Simulation summary

| crystal | space group | theory | remark | result | experiment |
|---|---|---|---|---|---|
| orthorhombic PtPdSi2 | Pmc2_1, orthorhombic | PBE | - | crystallographic density Dx 9.758 g cm⁻³; mean nearest-neighbour distance 2.447 Å | - |
| MgZn3S4 | Pm-3m | PBE | - | crystallographic density Dx 4.269 g cm⁻³; mean nearest-neighbour distance 2.569 Å; unit-cell parameter a 5.138 Å; average distance from the S site to its 6 nearest neighbors 2.569 Å | - |
| rock-salt SnSe | Fm-3m | PBEsol | - | crystallographic density Dx 6.242 g cm⁻³; mean nearest-neighbour distance 2.974 Å; unit-cell parameter a 5.947 Å; average distance from the Se site to its 6 nearest neighbors 2.974 Å | a = 6.02 Å (halite, 298 K); SnSe (orthorhombic distorted rock salt, Pnma): density 6.18 g/cm³ (300 K) |
| PbSrF2I2 | R-3m | PBEsol | - | crystallographic density Dx 5.616 g cm⁻³; mean nearest-neighbour distance 2.835 Å; unit-cell parameter a 4.102 Å; unit-cell edge length c 35.71 Å; average distance from the Pb site to its 6 nearest neighbors 3.162 Å | - |
| rhombohedral C3Si2 | R3m, rhombohedral | PBE | - | crystallographic density Dx 3.113 g cm⁻³; mean nearest-neighbour distance 1.755 Å; unit-cell parameter a 2.792 Å; unit-cell edge length c 43.70 Å; average distance from the C site to its 4 nearest neighbors 1.707 Å | - |
| orthorhombic Fe4Se3F5 | Cmcm, orthorhombic | PBEsol | not the ground state | crystallographic density Dx 4.896 g cm⁻³; mean nearest-neighbour distance 2.080 Å; unit-cell parameter a 6.900 Å; b lattice parameter 8.806 Å; unit-cell edge length c 12.40 Å; average distance from the Se site to its 3 nearest neighbors 2.394 Å | - |
| zinc blende cadmium(II) sulfide | F-43m, cubic | r2SCAN | - | crystallographic density Dx 4.712 g cm⁻³; mean nearest-neighbour distance 2.548 Å; unit-cell parameter a 5.884 Å; average distance from the S site to its 4 nearest neighbors 2.548 Å | density 4.82 g/cm³ (cubic), a = 5.818 Å (β (cubic)) |
| tetragonal Na4PtO4 | I4/m, tetragonal | PBE | - | crystallographic density Dx 4.688 g cm⁻³; mean nearest-neighbour distance 2.113 Å; unit-cell parameter a 7.261 Å; unit-cell edge length c 4.717 Å; average distance from the Pt site to its 4 nearest neighbors 1.959 Å | - |
| hexagonal ScB5N6 | P-6m2, hexagonal | r2SCAN+D3(BJ) | - | crystallographic density Dx 2.482 g cm⁻³; mean nearest-neighbour distance 1.584 Å; unit-cell parameter a 2.743 Å; unit-cell edge length c 18.79 Å; average distance from the Sc site to its 3 nearest neighbors 1.584 Å | - |
| triclinic Hf2ZrGe3N8 | P1, triclinic | PBEsol | - | crystallographic density Dx 7.433 g cm⁻³; mean nearest-neighbour distance 1.894 Å; unit-cell parameter a 5.871 Å; b lattice parameter 5.882 Å; unit-cell edge length c 5.889 Å; average distance from the Ge site to its 4 nearest neighbors 1.871 Å | - |
| tetragonal bismuthyl chloride | - | PBEsol | - | crystallographic density Dx 7.815 g cm⁻³; mean nearest-neighbour distance 2.558 Å; unit-cell parameter a 3.880 Å; unit-cell edge length c 7.352 Å; average distance from the Bi site to its 4 nearest neighbors 2.315 Å | density 7.72 g/cm³ (tetragonal, 298 K), a = 3.891, c = 7.369 Å (PbFCl type, 299 K) |
| hexagonal Hf3Bi2S3 | P-62m, hexagonal | PBEsol | - | crystallographic density Dx 9.357 g cm⁻³; mean nearest-neighbour distance 2.614 Å; unit-cell parameter a 7.252 Å; unit-cell edge length c 4.090 Å; average distance from the Bi site to its 6 nearest neighbors 3.040 Å | - |